Calculated properties

α-cristobalite SiO<sub>2</sub>(101) slab with single (Q3) silanols at a coverage of 4.9 nm⁻², adsorbed product of the step O-Hf(C5H5)(NMe2)2* + HCOOH → O-Hf(C5H5)(NMe2)(O2CH)* + HNMe2 (earlier: HfCp(NMe2)3 binds at O-H and loses NMe2 as HNMe2), surface coverage 0.61 nm⁻² | r2SCAN on r2SCAN+rVV10 geometries (remark: the product may have lower forms) | vacuum level (VL) shift due to the adsorbate, referenced to the adsorbate-free surface: -0.49 eV